First-principles data

Al2MoO5 (space group C2/c) by r2SCAN meta-GGA (remark: the magnetic order is undecided) → max. atomic moment 1.12 μB, magnetic polarization J 0.06 T, magnitude of the spin polarisation P at the Fermi energy 13 %, energy of the lowest non-ferromagnetic order relative to the ferromagnetic state 0.0 meV per magnetic atom
Zr2SiO6 (space group C2) by r2SCAN meta-GGA → calculated direct band gap 4.35 eV
Y5FeRh4H30 (space group R-3m) by DFT (PBEsol) → cell volume per atom 7.7 Å3/atom
AuSi (space group Cmcm) by the learned potential PET-MAD, at its own relaxed structure and not DFT's → mean atomic volume of the MLFF-optimized structure 19.45 Å3/atom, ML-potential energy of formation for structures optimised with the same potential 0.095 eV per atom, MLIP energy above competing phases (MLIP-relaxed structures) 97 meV per atom
Ca2MgZnAs2Cl2 (space group P3m1) by HSE06 hybrid DFT → calculated E_gap 2.20 eV
Fe4MgP2 (space group Pnnm) by r2SCAN meta-GGA → cell volume per atom 12.6 Å3/atom
Ge2In2Te5 (space group P1) by r2SCAN+rVV10 → density ρ 5.87 g/cm3, formation energy ΔE_cp relative to the most competing phases 39 meV per atom, E_coh 3.12 eV per atom
Mo3B (space group Cmcm), (041) surface by r2SCAN meta-GGA → work function φ 4.15 eV
In2SiO3 (space group I-42m) by r2SCAN meta-GGA → net magnetic moment μ 0.00 μ_B/atom
CrHfO5 (space group Pnnm) by r2SCAN+rVV10 → calculated E_gap 1.81 eV
AgLaMgSe3 (space group C2/m) by r2SCAN+rVV10 → density ρ 5.89 g/cm3, formation energy ΔE_cp relative to the most competing phases 63 meV per atom, E_coh 4.34 eV per atom
Al2MnSe4TeV (space group Pm) by r2SCAN meta-GGA → net magnetic moment μ 0.00 μ_B/atom